Calculated properties

Cu (Fm-3m), decohesion at a (100) layer of interstitial helium atoms, Γ_He = 3.92 nm⁻² (1 per 4 primitive 2D cells), cell charge q = 0, cleaved between atomic planes spaced by 1.79 Å | r²SCAN+rVV10 on r²SCAN geometries (remark: not checked against measurements) | W_sep(with He) − W_sep(pure) per He atom for rigid cleavage -2.43 eV | peak cohesive stress in unrelaxed cleavage, approximated by the stress at r2SCAN's peak-stress opening 14.4 GPa | relative change in maximum cleavage stress with respect to the pristine crystal, estimated at the separation where the r²SCAN traction peaks -42.9 %